We ran HSE06 on r2SCAN geometries on an O atom (bonded to 2 Ga and 2 Zn; 2.99 Å from the defect) at an O vacancy holding one H (charge -1; as H on metal; the missing O was bonded to 1 In, 1 Ga and 1 Zn; nearest metals Zn at 1.5 Å, Ga at 1.6 Å, In at 2.4 Å, Ga at 3.1 Å and Zn at 3.3 Å) in amorphous indium gallium zinc oxide with an atomic ratio of In:Ga:Zn = 1:3:2 (remark: such values missed their lab check; a learned potential made the glass; the structure isn't a minimum in HSE06; metals trap two of the electrons, and in HSE06 such forms are almost never as stable as charge +1) and found that its ¹⁷O quadrupole coupling C_Q (eQV_zz/h) is -1.82 MHz. When bis(ethylbenzene)molybdenum adsorbed on a full inhibitor layer of butylphosphonic acid (bound by BuPO3H2 → PC4H10O3* + ½ H2; 5.9 per nm²) on clean molybdenum (110) surface (10 Pa gas pressure, 1.54 nm² cell) is calculated with transition-state theory on r2SCAN+rVV10 (remark: not checked against measurements; with estimated vibrations), the log₁₀ of the equilibrium fractional surface coverage of the undissociated molecule at 250 °C, reactions excluded is -10.5. When Zr-site Fe in monoclinic ZrO₂ (charge +1, spin 5/2, about C1 symmetry, nucleus: Fe with 6 O at 1.80 to 2.22 Å, part of the defect and with the most spin) is calculated with r2SCAN on HSE06 geometries (remark: transition-metal guests' couplings missed their lab check; the orbital term is left out, and may be large), the A_iso(⁵⁷Fe) is -8.34 MHz and the ⁵⁷Fe dipolar hyperfine parameter A_dip (A∥ = A_iso + 2A_dip) is 2.66 MHz. We ran LAK + Landauer transport on the C54 TiSi2(001) / one sheet of h-BN / C54 TiSi2(001) junction (listed from the bottom up, matched at 1:4:1 surface cells, strained by up to 2.8%, each crystal's close-packed rows turned from the last one's by 29° then 29°, with a the shortest axis and c the longest, taking the sheet's zigzag rows) (remark: the same calculation in r2SCAN missed its lab check on sharp joins of pure metals; an idealized interface) and found that its resistance-area product is 8.53 fΩ m², its average electron reflection coefficient is 81.3 % and its area-normalized Landauer conductance is 0.09530 ×10¹⁵ S/m². When the gas-phase dissociative electron attachment e⁻ + tBu → CMe2⁻ + CH3 (parent molecule: tert-butyl radical) is calculated with PBE0-D3(BJ)//ωB97X-D3(BJ) (remark: not checked against measurements), the 0 K thermochemical limit for the reaction is 3.82 eV. When dissociation of adsorbed CCN into adsorbed C2 and an adsorbed N atom on Al-terminated γ-TiAl(110) is calculated with rev-vdW-DF2 (remark: not checked against measurements), the surface reaction energy ΔE, each adsorbate in its own cell is -0.80 eV. When an O atom (bonded to 2 In and 1 Ga at 1.86 to 2.15 Å) in amorphous indium gallium zinc oxide with an atomic ratio of In:Ga:Zn = 10:1:1 (no defects, quench #2) is calculated with r2SCAN with semicore states (remark: such values missed their lab check; a learned potential made the glass), the ¹⁷O quadrupole coupling C_Q (eQV_zz/h) is 4.10 MHz. We ran r2SCAN ΔSCF on r2SCAN+rVV10 geometries on a C atom (bonded to O and Ru) of intact adsorbed tricarbonyl(2,3-dimethylbutadiene)ruthenium on bare TiN(100) (coverage 0.86 per nm²) (remark: not checked against measurements) and found that its chemical shift ΔEb of the C 1s photoelectron line, aligned to vacuum by adding the pre-adsorption work function and referred to C attached to O and Ru in gas-phase Ru(dmbd)(CO)₃ is -3.84 eV, its initial-state part of the C 1s shift (relative to C bonded to O and Ru in gaseous Ru(dmbd)(CO)3, after adding the adsorbate-free surface's work function) is -0.69 eV and its final-state (screening) part of the C 1s shift (relative to C bonded to O and Ru in gaseous Ru(dmbd)(CO)3, after adding the adsorbate-free surface's work function) is -3.15 eV. When the reaction BN* → B* + N* on Si-terminated TaSi2(10-12) is calculated with rev-vdW-DF2 (remark: this method missed its lab check), the ETS − EIS, with the adsorbed reactant as initial state is 0.88 eV. We ran optB88-vdW//PBE0-D3(BJ) on the gas-phase reaction RuCp2 → RuCp + Cp (remark: not checked against measurements) and found that its ΔrH(298 K) is 561.3 kJ/mol. We ran r2SCAN on r2SCAN+rVV10 geometries on the reaction Si-O + HF → Si-F + H-O of one molecule with one Si-O bond in SiO₂ (amorphous) (attack at the Si of one SiO4 unit, 1.63 Å bond taken as typical, leaving O shared by 2 Si with a bridging angle of 126°) (remark: the same calculation in r2SCAN+rVV10 missed its lab check on reaction energies; a learned potential made the glass) and found that its E(product) − E(empty glass) − E(free molecule) is 0.36 eV. When dissociative electron capture by Hf(SiH₃)₄ in the gas phase giving Hf(SiH₃)₃ + SiH₃⁻ is calculated with CCSD(T)//ωB97X-D3(BJ) (remark: not checked against measurements), the 0 K thermochemical limit for the reaction is 1.25 eV. When the reaction Cu(iPr-amd)* → Cu(CH3CH(CH2)NC(CH3)NCH(CH3)CH3)* + H* on Al-terminated θ-CuAl2(001) (iPr-amd: N,N'-diisopropylacetamidinate) is calculated with optB88-vdW//rev-vdW-DF2 (remark: the same calculation in rev-vdW-DF2 missed its lab check), the ETS − EIS, with the adsorbed reactant as initial state is 1.51 eV and the saddle-point energy with respect to the gaseous reactant is -2.92 eV. When [Si(C₂H₄NO₂)(OH)₃](aq) (trigonal bipyramidal, singlet, ligand bound by 1 O on N and 1 carbonyl O, protonated at amide N; ligand, in any protonation state: acetohydroxamate) is calculated with B3LYP-D4/C-PCM with 12 explicit outer waters, the mean bond length from Si to the ligand's O on N is 1.726 Å, the mean bond length from Si to the ligand's carbonyl O is 1.964 Å, the ⟨r(Si–OOH)⟩ is 1.671 Å, the total number of HBs donated to the outer solvating waters is 3 and the no. of H-bonds accepted from outer H₂O is 4. When wurtzite ZnO with Mg on 50% of the cation sites, with the dopants filling adjacent basal planes in turn (stress-free, Zn24Mg24O48 cell, uniform polarization reversal through the layered hexagonal structure) is calculated with r2SCAN+rVV10, the spontaneous polarization Ps (half the switched charge along c) is 79.8 μC cm⁻², the average anion displacement relative to the cations is 1.162 Å and the effective charge per anion over the polarization reversal path is -2.01 e. When an unsupported (010) thin film of β-phase (C2/m) Ga₂O₃ with a thickness of 10 cation layers (reference cell for hkl: 12.2 × 3.0 × 5.8 Å, adsorbate loading per face: 2 NH₃ per 69 Å²) is calculated with PBEsol on r2SCAN+rVV10 geometries (remark: not checked against measurements), the surface energy (mean of both faces, relative to the crystal and free NH3 at 0 K) is 0.6 J/m², the energy relative to the bulk β (C2/m) phase and free NH3 at 0 K is 125.0 meV per cation and the adsorption energy per NH₃ relative to the bare film (negative if favorable) is -1.688 eV. When the Si interstitial in ordered Sc₀.₁₂₅Al₀.₈₇₅N (Cm) (alloy with ordered site occupancies) is calculated with r²SCAN (remark: the spin is unsure; a lower state may be missing; this charge state isn't settled), the Si local moment for q = -1 (PAW sphere) is 0.17 μ_B. When one oxygen atom captured by a single vacancy in Rh (Fm3̄m) (equilibrium vacancies, 1 bar O₂, compound formation excluded) is calculated with r²SCAN (remark: not checked against measurements), the log₁₀ ceq (dissolved O atoms per host atom, T = 100 °C) is -21.7, the log₁₀ ceq (dissolved O atoms per host atom, T = 400 °C) is -13.7 and the log₁₀ ceq (dissolved O atoms per host atom, T = 800 °C) is -9.9. When HfI4 adsorbed on a full inhibitor layer of acetic acid (bound by AcOH + OH* → C2H3O2* + H2O; 6.7 per nm²) on amorphous HfO2 with 6.7 OH per nm² (1.19 nm² cell) is calculated with transition-state theory on HSE06-D3(BJ)//r2SCAN+rVV10 (remark: not checked against measurements; one patch of a glass that a learned potential made; with estimated vibrations), the Arrhenius E_des for intact molecular desorption at 250 °C is 1.85 eV, the log10[k_des,mol (s⁻¹)] at 150 °C is -2.9, the log10[k_des,mol (s⁻¹)] at 250 °C is 1.4 and the log10[k_des,mol (s⁻¹)] at 350 °C is 4.2. We ran HSE06 on Mg on Al's site next to a vacancy of Al in α-Al2O3 (R-3c) (charge -1, spin 1/2, about C1 symmetry, nucleus: O with 4 Al at 1.85 to 2.08 Å, 2.28 Å from the atom with the most spin) (remark: the ground state is unsure) and found that its principal component of A(¹⁷O) with the smallest absolute value is -11.3 MHz, its oxygen-17 hyperfine interaction tensor eigenvalue with the middle absolute value is -11.5 MHz, its ¹⁷O principal hyperfine coupling constant (largest in magnitude) is -84.9 MHz and its A_iso^core(¹⁷O) is 20.0 MHz. We ran r2SCAN+rVV10//rev-vdW-DF2 on the decomposition of adsorbed cyclo[CH(SiH₂)CHCHCHCH] to adsorbed cyclo[CH(SiH)CHCHCHCH] and adsorbed H on Si-terminated RhSi(011) (MnP structure type, cell axes b < a < c) (remark: not checked against measurements) and found that its surface reaction energy ΔE, each adsorbate in its own cell is 0.16 eV. We ran r2SCAN on r2SCAN+rVV10 geometries on one H2O molecule in InGaZnO₄ (amorphous) (most stable site in a single supercell, center 2.33 Å from the nearest unperturbed host atom, shortest guest–host distance d(H–O) = 1.48 Å) (remark: not checked against measurements; a learned potential made the glass; bonds of the glass change; for the intact gas, which may also react with the glass) and found that its solution energy (relative to the free gas, negative if bound) is -0.94 eV. When the gas-phase abstraction MoH2Cp2 + CH3 → MoHCp2 + CH4 is calculated with transition-state theory with Eckart tunneling on PBE0-D3(BJ)//ωB97X-D3(BJ) (remark: not checked against measurements), the base-10 logarithm of the limiting high-pressure rate constant k∞ in cm³ molecule⁻¹ s⁻¹ at 100 °C is -12.3, the base-10 logarithm of the limiting high-pressure rate constant k∞ in cm³ molecule⁻¹ s⁻¹ at 200 °C is -12.3, the base-10 logarithm of the limiting high-pressure rate constant k∞ in cm³ molecule⁻¹ s⁻¹ at 300 °C is -12.2 and the base-10 logarithm of the limiting high-pressure rate constant k∞ in cm³ molecule⁻¹ s⁻¹ at 400 °C is -12.1. We ran PBE0-D3(BJ)//ωB97X-D3(BJ) on gaseous NO (name: nitric oxide) (remark: not checked against measurements) and found that its vertical ionisation energy (VIE) is 10.10 eV, its AIE is 9.57 eV and its first VDE of the corresponding monoanion is 0.73 eV.